Calculated properties

Crystal  Space group  Method  Calculated density [g cm⁻³]  Energy above the lowest-energy combination of other phases [meV per atom]  E$_{coh}$ per atom [eV/atom]
Be$_{4}$Co$_{3}$S$_{7}$  C2  r²SCAN  3.25  32  4.46
CoO$_{2}$Sr  P4/nmm  r²SCAN  4.80  267  4.88